| Crystal | Symmetry | Case | Method | Remark | Result |
|---|---|---|---|---|---|
| copper (Cu) | Fm-3m, cubic | pair of substitutional Ru and S atoms on the Cu sublattice, 108-site supercell, 2.30 Å apart, on lattice sites 2.53 Å apart, sharing 4 host neighbours | r²SCAN | - | minimum S-Cu distance 2.54 Å; off-centre shift of sulfur relative to its lattice site 0.16 Å |
| gas-phase ligand exchange Ni(CH2CHCH2)Cp + Al(CH3)2Cl → NiCpCl + Al(CH2CHCH2)(CH3)2 | - | - | ωB97M-V//ωB97X-D3(BJ) | not checked against measurements; spin-contaminated | enthalpy change at 298 K from the separated reactants to the singlet activated complex of step 1 of 2 12.6 kJ/mol |
| non-crystalline InGaZnO4 | - | Zn atom (bonded to 4 O; 3.29 Å from the defect) at interstitial H (charge -1; as H on metal; nearest metals In at 1.9 Å, Zn at 2.1 Å, Ga at 2.1 Å, Zn at 2.3 Å and In at 3.1 Å) | HSE06 on r2SCAN geometries | such values missed their lab check; a learned potential made the glass; usually not the lowest form at this charge | ⁶⁷Zn quadrupolar coupling constant C_Q -33.2 MHz |
| gas-phase EI fragmentation pathway FSO3H + e⁻ → SO2(OH) + F⁺ + 2e⁻ | - | parent molecule: fluorosulfonic acid | B2GP-PLYP-D3(BJ)//ωB97X-D3(BJ) | not checked against measurements | thermochemical onset at 0 K 21.79 eV |
| gas-phase dissociative electron attachment e⁻ + GeMe3(StBu) → GeMe3 + StBu⁻ | - | - | r2SCAN-D4//ωB97X-D3(BJ) | not checked against measurements | thermochemical onset at 0 K 1.29 eV |
| M-phase (P21/c) ZrO2 (001) film with 6 layers of metal ions and vacuum on both sides | - | with 1 × (O replaced by NH) on each face per 27 Å² cell | r2SCAN+rVV10 | not checked against measurements; sensitive to the arrangement of H | absolute value of the vacuum-level discontinuity across the film 0.00 eV; ΔIP vs. bare film (bulk VBM reference, mean of both surfaces) -0.97 eV |
| bare NiSi(010), in the setting Pnma, whose b is the shortest axis | - | C atom (in C2F3O; bonded to 3 F and C) of reacted CF3COOH (split into OH (on Si) and C2F3O (on Ni and Si)), coverage 0.89 per nm² | r2SCAN+rVV10 | the thin slab distorts; the surface is metastable, as it has a lower form; other products may be lower | shortest C–F bond length 1.34 Å; longest C-F bond distance 1.36 Å; bond length d(C-C) 1.50 Å; height z (z = 0 at the top heavy atom of the adsorbate-free surface) 2.7 Å |
| monoclinic hafnium oxide | P2_1/c, monoclinic | interstitial K (K_i) | DD-RSH-CAM | the carriers may be the host's own; a lower state may be missing; this method missed its lab check on levels | zero-phonon line energy E_ZPL for capture of a hole by the defect with charge 0 6.04 eV; Franck–Condon shift for hole capture at charge 0 0.67 eV; average phonon energy for hole capture in charge state 0 70 meV; lower limit of the Huang-Rhys parameter for hole capture at q = 0 9.5; classical barrier for nonradiative hole capture in charge state 0 10.87 eV; peak emission energy Eem for hole capture at charge 0 (if radiative) 5.38 eV |
| amorphous In-Ga-Zn-O (In:Ga:Zn = 1:1:4) | - | O atom (bonded to 1 Ga and 3 Zn at 1.92 to 2.04 Å), defect-free, quenched sample 3 | r2SCAN with semicore states | such values missed their lab check; a learned potential made the glass | C_Q(¹⁷O) -2.72 MHz |
| ditungsten nitride (W2N) | I4_1/amd, tetragonal | randomly distributed N vacancies, 3.1 per 100 lattice sites, or 9% of the N sites | PBEsol | - | root-mean-square displacement of atoms from their ideal lattice positions 0.07 Å; largest principal strain against the perfect crystal at equal volume (in any cell, uncertain by up to 2 points) 1.3 % |
| IrAl | Pm-3m | cleavage on the (100) plane, cut between atomic planes 1.50 Å apart, with Al outermost on one side and Ir on the other | r2SCAN+rVV10 on r2SCAN geometries | not checked against measurements | relaxed work of separation W_sep in the 1×1 surface cell (both surfaces combined) 7.11 J m-2; ideal work of separation W_sep to create two unrelaxed surfaces 7.62 J m-2; ideal cleavage strength (rigid separation, estimated at the opening where the r2SCAN stress peaks) 38.7 GPa |
| alpha-tin monoxide | P4/nmm, tetragonal | interstitial Na (Na_i) | DD-RSH-CAM | - | closest sodium–oxygen distance, charge state +1 2.34 Å |
| BHCl/Mo(321) | - | - | RPBE//rev-vdW-DF2 | the same calculation in rev-vdW-DF2 missed its lab check; some starts fell apart, so it may be short-lived | E_f [BH3(g)/HCl(g)/H2(g) reference] -2.34 eV |
| Mo(NH2)F3* → Mo(HF)(NH)F2* on the Mo/N-terminated β-Mo2N(001) surface | - | - | rev-vdW-DF2 | this method puts whole depositions too far uphill | reaction energy for separately adsorbed reactants and products 2.11 eV |
| yttrium substituting for aluminum at the 180-degree domain wall on (21-30) in wurtzite AlN | - | an IDB* with a kink every 2½ cells, whose step moves those kinks, charge 0, one defect per 82 Å² of wall | r2SCAN on r2SCAN+rVV10 geometries | not checked against measurements | ΔE‡ of the domain-wall step through the defect, easier direction 0.805 eV; barrier to the wall stepping through the defect in the less favorable direction 0.837 eV; overall DW propagation barrier across the defect site (easier direction) 1.178 eV; highest overall energy barrier for domain-wall motion past the defect in the harder direction 1.189 eV; ΔE‡ for motion of the undefected domain wall, same area of wall 1.027 eV |
| an intermediate of the gas-phase ligand exchange Ti(N(CH3)2)2Cl2 + AlH3 → TiH(N(CH3)2)Cl2 + AlH2(N(CH3)2) | - | singlet, with both the old and the new bonds | ωB97X-D3(BJ) | - | d(Al–N) for the bond formed by the reaction 1.93 Å; Mayer bond order (MBO) of the Al–N bond created during the reaction 0.65 |
| an O vacancy with added H near the interface of amorphous HfO2 on amorphous InGaZnO4 | - | 2.4 Å into the amorphous InGaZnO4 from interface 1 | HSE06 | one site in one model; includes a wider rearrangement of the stack; a lower structure may be missing; the passivant doesn't stay bonded at the defect; its depth differs with its charge; not checked against measurements | E_reaction (passivation, H2 reservoir) at EF = E_midgap of amorphous InGaZnO4, negative for exothermic -2.22 eV |
| amorphous Ga-Zn-O with Ga:Zn = 1:2 | - | Zn atom (neighbours O at 1.93, 2.00 and 2.01 Å; H at 1.65 Å; nearest metal Zn at 2.66 Å; 1.65 Å from the defect) at an O vacancy holding one H (charge -1; as H on metal; the missing O was bonded to 2 Ga and 1 Zn; nearest metals Ga at 1.6 Å, Ga at 1.7 Å, Zn at 2.1 Å, Zn at 2.6 Å and Zn at 3.5 Å) | r2SCAN ΔSCF | not checked against measurements; a learned potential made the glass; metals trap two of the electrons, and in HSE06 such forms are almost never as stable as charge +1; without the cell's charged background, about 0.2 eV higher per unit of positive charge | Zn 2p chemical shift in binding energy, referenced to the average of all Zn sites in the defect-free film -0.26 eV |
| TiO2 in the rutile structure with Al on 2 of the Ti sites and 1 O site left vacant in 16 formula units | - | lowest arrangement found, (110) film at -2% biaxial strain, space group Fmm2 | LDA | not checked against measurements; the rutile cell can't hold a distortion that may lower it; for one orientation of the dopants | strain energy relative to the unstrained cell 42.6 meV per formula unit; mean in-plane stress σ∥ (tension positive) -11.5 GPa |
| unimolecular decomposition of the isolated SbH2(SH) cation to SbH2 + SH⁺ | - | - | ωB97M-V//ωB97X-D3(BJ) | not checked against measurements | 0 K dissociation energy 3.92 eV |
| homogeneous gas-phase silylation step ZnCl2 + SiH2Cl2 → Zn(SiHCl2)Cl + HCl | - | - | ωB97X-D3(BJ) | - | new Zn–Si bond length in the first product 2.34 Å; Zn–Si Mayer bond order in the first product (new bond) 0.92; Hirshfeld atomic charge of zinc in product 1 0.44 e; H-Cl distance (new bond, second product) 1.28 Å; Mayer bond order of the new H-Cl bond in the second product 0.99 |
| gamma-brass Zn11Rh2 | - | - | rev-vdW-DF2 | - | minimum Rh-Zn distance 2.599 Å; minimum Zn-Zn distance 2.602 Å |
| NH3 on Si(100)(2×1) with a single NH2 and a single H on each dimer, the NH2 groups aligned on one side of the row | - | coverage 0.85 per nm², intact | RPBE-D3//r2SCAN+rVV10 | not checked against measurements | electronic adsorption energy ΔE_ads, exothermic negative -0.39 eV |
| OH-covered Si-terminated CoSi2(111) | - | 1.12 nm² cell | optB88-vdW//rev-vdW-DF2 | not checked against measurements; the surface itself rearranges; lies above a mixture of thinner and denser layers in rev-vdW-DF2; may be far too high, as forms that rebuild the surface were set aside | average formation energy per adsorbate at a coverage of 16.1 nm⁻², relative to gas-phase H2O and H2 -0.90 eV |